Computed values

| Compound | Space group | System | experiment | Theory | Remark | Result |
|---|---|---|---|---|---|---|
| Mo3Ir | Pm-3n | -2% uniaxial strain along [111] | - | DFT (PBEsol) | - | density of states within about 0.2 eV of the Fermi level 1.107 states/eV per atom; energy relative to the unstrained cell 5.181 meV/atom; uniaxial stress, positive in tension -5.446 GPa |
| ScAuCu | Cmcm | on the lattice of ScNiCu | - | HSE06 hybrid DFT | - | density of states within about 0.2 eV of the Fermi level 0.351 states/eV per atom |
| MnP-type WP | - | +2% uniaxial strain along [100] | - | DFT-LDA | - | density of states within about 0.2 eV of the Fermi level 0.446 states/eV per atom |
| Ni2AuCd | P4/mmm | - | - | DFT-LDA | doubtful: the average over energy may be far from the value at the Fermi level itself, and can even change the other way | density of states within about 0.2 eV of the Fermi level 0.937 states/eV per atom |
| C15 TiCr2 | - | +3.38% shear strain between [001] and [110] | - | TM | - | density of states within about 0.2 eV of the Fermi level 0.528 states/eV per atom; energy relative to the unstrained cell 3.963 meV/atom; shear stress 2.885 GPa |
| TiVGe4 | F222 | - | - | TM | - | density of states within about 0.2 eV of the Fermi level 0.414 states/eV per atom |
| WC-type ZrS | P-6m2 | -1% biaxial strain in the (10-10) plane | - | DFT-LDA | - | density of states within about 0.2 eV of the Fermi level 0.140 states/eV per atom; energy relative to the unstrained cell 3.266 meV/atom; mean in-plane stress, positive in tension -3.029 GPa; mean Fermi velocity 2.709 10⁵ m/s |
| YSc5Al4 | P4/mmm | - | - | r2SCAN meta-GGA | doubtful: the average over energy may be far from the value at the Fermi level itself, and can even change the other way | density of states within about 0.2 eV of the Fermi level 0.672 states/eV per atom |
| SrPt2SiAl | I-4m2 | - | - | HSE06 hybrid DFT | - | density of states within about 0.2 eV of the Fermi level 0.414 states/eV per atom |
| Nb3C2 | P4/mbm | on the lattice of Nb3B2 | - | r2SCAN meta-GGA | - | density of states within about 0.2 eV of the Fermi level 0.476 states/eV per atom |
| Mo | Fd-3m | - | - | rSCAN | - | density of states within about 0.2 eV of the Fermi level 1.373 states/eV per atom |
| SnGe3 | R3m | +1.5% biaxial strain in the (0001) plane | - | r2SCAN meta-GGA | - | density of states within about 0.2 eV of the Fermi level 0.050 states/eV per atom; energy relative to the unstrained cell 4.470 meV/atom; mean in-plane stress, positive in tension 2.000 GPa |
| stannite Cu2MnSnSe4 | I-42m | - | - | r²SCAN+rVV10 | - | density of states within about 0.2 eV of the Fermi level 0.045 states/eV per atom; spin polarisation near the Fermi level 58.70 %; largest spin moment on one atom 4.397 μB |
| IrCoGeSi | Pmn21 | - | - | BEEF-vdW | - | density of states within about 0.2 eV of the Fermi level 0.579 states/eV per atom |
| Ti4GeSi | I422 | - | - | r2SCAN meta-GGA | - | density of states within about 0.2 eV of the Fermi level 0.452 states/eV per atom; Drude plasma energy (mean over directions) 3.184 eV; Drude plasma energy (in the basal plane) 2.626 eV; Drude plasma energy (along c) 4.076 eV; resistivity times mean free path, ρλ (mean over directions) 18.87 10⁻¹⁶ Ω m²; resistivity times mean free path, ρλ (in the basal plane) 26.26 10⁻¹⁶ Ω m² |
| ZrAuZn2 | P4/mmm | - | - | HSE06 hybrid DFT | - | density of states within about 0.2 eV of the Fermi level 0.575 states/eV per atom; mean Fermi velocity 5.847 10⁵ m/s |
| Zr3C2 | C2/m | - | - | r2SCAN meta-GGA | - | density of states within about 0.2 eV of the Fermi level 0.365 states/eV per atom |
| Y2PtCuAl4 | Amm2 | on the lattice of Sc2PtCuAl4 | - | optB86b-vdW | - | density of states within about 0.2 eV of the Fermi level 0.281 states/eV per atom |
| Si5C | P3m1 | on the lattice of Ge5C | - | WC | - | density of states within about 0.2 eV of the Fermi level 0.069 states/eV per atom |
| Hf3S | R-3c | on the lattice of Ti3S | - | DFT (PBEsol) | - | density of states within about 0.2 eV of the Fermi level 0.486 states/eV per atom |
| BaPt2Sn2 | I4/mmm | - | - | HSE06 hybrid DFT | - | density of states within about 0.2 eV of the Fermi level 0.449 states/eV per atom |
| Mo5CuAl2 | P-4m2 | - | - | DFT (PBEsol) | - | density of states within about 0.2 eV of the Fermi level 0.639 states/eV per atom; shear modulus (Hill average) 80.68 GPa; Young's modulus (Hill average) 214.9 GPa; elastic constant C11 405.7 GPa; elastic constant C12 138.2 GPa; elastic constant C13 108.8 GPa |
| TaVGa | Imma | +0.5% biaxial strain in the (100) plane | - | r2SCAN meta-GGA | - | density of states within about 0.2 eV of the Fermi level 0.680 states/eV per atom; energy relative to the unstrained cell 0.818 meV/atom; mean in-plane stress, positive in tension 1.717 GPa |
| Au | - | +1.5% uniaxial strain along [111] | unstrained Au (Fm-3m): plasma energy 8.83 eV (optical constants), plasma energy 8.7 eV, plasma energy 8.6 eV (Drude model) | r²SCAN+D4 | - | density of states within about 0.2 eV of the Fermi level 0.270 states/eV per atom; mean Fermi velocity 14.26 10⁵ m/s; Drude plasma energy (mean over directions) 9.192 eV; Drude plasma energy (in the basal plane) 9.220 eV; Drude plasma energy (along c) 9.135 eV; resistivity times mean free path, ρλ (mean over directions) 8.441 10⁻¹⁶ Ω m² |
| cubic WC | - | on the lattice of TiC | - | HSE06 hybrid DFT | - | density of states within about 0.2 eV of the Fermi level 0.449 states/eV per atom |
| CaLaAgCu | F-43m | - | - | MGGAC | - | density of states within about 0.2 eV of the Fermi level 0.750 states/eV per atom; mean Fermi velocity 4.200 10⁵ m/s |
| ScTe | P4/nmm | - | - | DFT-LDA | - | density of states within about 0.2 eV of the Fermi level 0.620 states/eV per atom; mean Fermi velocity 4.353 10⁵ m/s |
| B2 ZnMn | Pm-3m | on the lattice of TaMn | unstrained Mn0.50Zn0.50 (alloy, β1, CsCl type, Pm-3m): ordered moment 3.4 μB (for Mn, canted, total Mn moment, neutron diffraction) | LAK | - | density of states within about 0.2 eV of the Fermi level 0.404 states/eV per atom; mean Fermi velocity 7.767 10⁵ m/s; spin polarisation near the Fermi level -32.68 %; largest spin moment on one atom 3.946 μB |
| NbRuSi | P-6m2 | +2% biaxial strain in the (10-10) plane | - | r²SCAN+rVV10 | - | density of states within about 0.2 eV of the Fermi level 0.523 states/eV per atom; mean Fermi velocity 5.342 10⁵ m/s; energy relative to the unstrained cell 13.76 meV/atom; mean in-plane stress, positive in tension 7.157 GPa |
| PtAu3 | C2/m | +2.4% biaxial strain in the (001) plane | - | HISS+SOC | doubtful: the average over energy may be far from the value at the Fermi level itself, and can even change the other way | density of states within about 0.2 eV of the Fermi level 0.275 states/eV per atom |
| MnPb | P213 | - | - | HISS | - | density of states within about 0.2 eV of the Fermi level 0.538 states/eV per atom; spin polarisation near the Fermi level -31.15 %; largest spin moment on one atom 4.626 μB |
| Ti4N3 | I4/mmm | - | - | DFT-LDA | - | density of states within about 0.2 eV of the Fermi level 0.556 states/eV per atom |